According to rev-vdW-DF2, CH₂NH* → CH₂* + NH* on Al/Rh-terminated RhAl(110) has a r(C···N) of the scissile bond in the transition structure of 2.37 Å, a magnitude of the imaginary vibrational wavenumber at the saddle point, slab kept rigid of 176 1/cm, a transition-state net Bader charge of the adsorbate of -1.36 e and a ZPVE correction to the forward barrier height of -0.11 eV.